HSE06 (relaxed in HSE06) predicts that a V_O+2H complex in a-InZnO (In:Zn = 5:1) (site-averaged) (remark: a learned potential made the glass; not checked against measurements) has a min. hopping barrier (single hop), H moving among metals, charge state 0 of 0.72 eV.
ωB97M-V//PBE0-D3(BJ) gives gaseous ReBr (remark: a ground state's spin is unsure) a spin multiplicity of the ground state of 5.